Computed values

DFT-r2SCAN run on monoclinic Ca2La2PdPt2 [C2/m] finished: ΔEf = -0.88 eV/atom
DFT-r2SCAN run on orthorhombic CoRhPd [Cmcm] finished: ΔEf = 0.00 eV/atom
DFT-r2SCAN run on cubic CaPd4Si12 [Im-3] finished: ΔEf = -0.14 eV/atom
r²SCAN+rVV10 run on ScNbS4 [C2/m] finished: ΔEf = -1.48 eV/atom
r²SCAN+rVV10 run on CsBeVSe3 [Cmcm] finished: ΔEf = -1.12 eV/atom
DFT-r2SCAN run on trigonal CdMnPtO6 [P-31c] finished: ΔEf = -1.09 eV/atom
DFT-r2SCAN run on orthorhombic potassium magnesium trichloride finished: ΔEf = -2.21 eV/atom
r²SCAN+U run on Li2CeCoF8 [Cmmm] finished: ΔEf = -3.24 eV/atom
DFT-r2SCAN run on cubic HfFeCo4 [F-43m] finished: ΔEf = -0.17 eV/atom
DFT-r2SCAN run on tetragonal SrNi2P2 [P4/nmm] finished: ΔEf = -0.81 eV/atom
r²SCAN+rVV10 run on monoclinic Ag2HfI8 [C2/m] finished: ΔEf = -0.50 eV/atom
r²SCAN+U run on PbCu2(TeO3)2Cl2 [P21] finished: ΔEf = -1.13 eV/atom
r²SCAN+U run on orthorhombic Ba2CrO4 [Pnma] finished: ΔEf = -2.77 eV/atom
DFT-r2SCAN run on orthorhombic TmRh4B4 finished: ΔEf = -0.65 eV/atom
DFT-r2SCAN run on orthorhombic Co3Pd2Ga8 [Cmmm] finished: ΔEf = -0.29 eV/atom
DFT-r2SCAN run on rhombohedral CaLa2Ni2Pt7 [R-3m] finished: ΔEf = -0.86 eV/atom
r²SCAN+U run on Ag2VO(P2O7) [P21/c] finished: ΔEf = -2.01 eV/atom
r²SCAN+rVV10 run on Cs2LiBi [Cmcm] finished: ΔEf = -0.58 eV/atom
r²SCAN+rVV10 run on UH2I2Cl2 [C2/m] finished: ΔEf = -1.13 eV/atom
r²SCAN+U run on trigonal K3Cu2FeCl9 [P-3m1] finished: ΔEf = -1.42 eV/atom
DFT-r2SCAN run on tetragonal SrMg2GaSi [I4mm] finished: ΔEf = -0.41 eV/atom
r²SCAN+U+rVV10 run on CsPbVBr6 [C2] finished: ΔEf = -1.23 eV/atom
DFT-r2SCAN run on rhombohedral Ca3Cu7Al2 [R-3m] finished: ΔEf = -0.19 eV/atom
DFT-r2SCAN run on hexagonal EuZnGe [P63/mmc] finished: ΔEf = -0.67 eV/atom